{"formula": "Au1 Ge1 P1", "sg": "#160", "xc": "BEEF-vdW", "volume [Å³ per atom]": 22.8}
{"formula": "Pb3SiO6", "sg": "R-3", "xc": "PBEsol", "lowest optical phonon at the zone centre (negative if imaginary) [cm⁻¹]": 81.25}
{"formula": "Ca1 O4 Sc2", "sg": "#63", "xc": "GW (G0W0@r2SCAN)", "calculated smallest direct gap [eV]": 5.174}
{"formula": "Ag2 S1 Sn1 Te2", "sg": "#36", "xc": "SCAN+rVV10", "remark": "doubtful: it includes the strain energy of another functional's geometry", "formation energy [eV per atom]": -0.13}
{"formula": "Ag1 Ba1 F1 Se1", "sg": "#129", "xc": "PBEsol+U", "calculated band gap [eV]": 1.27}
{"formula": "K2GeF6", "sg": "Fm-3m", "xc": "HSE06@PBE", "calculated smallest direct gap [eV]": 8.719}
{"formula": "Sr5BaO6", "sg": "C2/m", "xc": "LDA", "remark": "doubtful: it includes the strain energy of another functional's geometry", "formation energy [eV per atom]": -3.06}
{"formula": "Ba2 S1 Se1 Te2", "sg": "#1", "case": "+2.4% (001) biaxial strain, out-of-plane dimension fixed", "xc": "evGW0@r2SCAN", "calculated smallest direct gap [eV]": 2.389}